Computed values

Within HSE06 ΔSCF on r2SCAN+rVV10 geometries, an N atom (bonded to 2 C and Zr; one of 2 alike) of intact adsorbed Zr(NEtMe)4 on clean Si(100)-p(2×2) with buckled dimers (surface coverage 0.42 nm⁻²) (remark: its lab check passed, but had no case like this; partly dissociated, with a bond stretched by over 18%) is found to have a BE(N 1s) relative to E_vac of the surface prior to adsorption (single-line experimental calibration) of 402.86 eV. An N atom (in C12H33N4Zr; bonded to H, 2 C and Zr; donating an H bond to O) of reacted Zr(NEtMe)4 (turned into C12H33N4Zr (with H from the slab, on O)) on β-Si3N4(0001) with 6.0 OH and 6.0 NH per nm² (coverage 0.67 per nm²) was studied in r2SCAN ΔSCF on r2SCAN+rVV10 geometries (remark: its lab check passed, but had no case like this; the surface is metastable, as it has a lower form; other products may be lower), where its BE(N 1s) relative to E_vac of the surface prior to adsorption (single-line experimental calibration) equals 405.46 eV, its N 1s binding energy shift relative to the substrate peak equals 2.64 eV, its N 1s CLS in the initial-state approximation, relative to the substrate peak equals 1.87 eV and its final-state contribution to the N 1s core-level shift relative to the substrate peak equals 0.77 eV. Within PBEsol ΔSCF on r2SCAN+rVV10 geometries, a surface N atom (bonded to 3 Al, and to C of the adsorbate; level with the adsorbate-free surface's top heavy atom; one of 2 alike) beside reacted hexafluoroacetylacetone (enol) (split into C5H2F5O2 (on Al and N) and F (on Al)) on bare AlN(10-10) (coverage 1.08 per nm²) (remark: its lab check passed, but had no case like this; other products may be lower) is found to have a BE(N 1s) relative to E_vac of the surface prior to adsorption (single-line experimental calibration) of 402.76 eV and a N 1s binding energy shift relative to the substrate peak of 1.41 eV. An N atom (in C4H13HfN2O; bonded to 2 C and Hf; one of 2 alike) of the adsorbed product of the step O-Hf(NMe2)3* + H2O → O-Hf(NMe2)2(OH)* + HNMe2 (earlier: Hf(NMe2)4 binds at O-H and loses NMe2 as HNMe2) on hydroxylated monoclinic HfO2(001) surface (7.6 bridging OH/nm²) (surface coverage 0.95 nm⁻²) was studied in r2SCAN ΔSCF on r2SCAN+rVV10 geometries (remark: its lab check passed, but had no case like this; the product may have lower forms), where its BE(N 1s) relative to E_vac of the surface prior to adsorption (single-line experimental calibration) equals 402.46 eV.